Calculated properties

With HSE06 on r2SCAN geometries, we obtain for an O atom (bonded to 2 In and 1 Zn; 1.73 Å from the defect) at interstitial H (charge +1; as a hydroxyl; nearest metals Zn at 2.4 Å, In at 2.7 Å, In at 2.7 Å, Zn at 2.8 Å and In at 2.9 Å) in amorphous oxide of In and Zn in the atomic ratio 2:1 (remark: such values missed their lab check; a learned potential made the glass; includes a lasting rearrangement of the glass) a quadrupole coupling C_Q of ¹⁷O of 2.30 MHz.

With r2SCAN+rVV10, we obtain for monoclinic (P21/c) ZrO2 with Sm on 18.8% of the cation sites and compensating vacancies on 4.69% of the O sites (stress-free, one quasi-random Zr26Sm6O61 cell) (remark: not checked against measurements) a Hill bulk modulus of 171 GPa and a Hill shear modulus of 76 GPa.

Calculations on the reaction ZrCl4 → ZrCl3* + Cl* on clean (110) surface of tungsten (1.13 nm² cell, gas at 10 Pa) with transition-state theory on r2SCAN+rVV10 (remark: this method missed its lab check on sticking probabilities; no saddle was found; the adsorbed molecule has a nearly broken bond) yield a log10 of the forward rate per site in s⁻¹, ignoring the reverse reaction (250 °C) of 4.2.

With DLPNO-CCSD(T)/CBS//B3LYP-D4 plus ωB97M-V/SMD solvation, we obtain for HF₂⁻-mediated Si–N bond breaking in the Si(NH₂)₂F-NHSiH₃ cluster model of silicon nitride in water (1 further explicit water, etchant at 1 mol/L, associative path) (remark: this method missed its lab check; with so few waters the separated reactants lie too high, so the etchant seems too reactive) a Gibbs energy of the fourth intermediate relative to the separated reactants (adduct, 25 °C) of 24.7 kJ/mol, a Gibbs energy of the fifth transition state relative to the separated reactants (H transfer, 25 °C) of 34.2 kJ/mol, a Gibbs energy of the fifth intermediate relative to the separated reactants (adduct, 25 °C) of 26.7 kJ/mol and a Gibbs energy of the product complex relative to the separated reactants (25 °C) of -34.9 kJ/mol.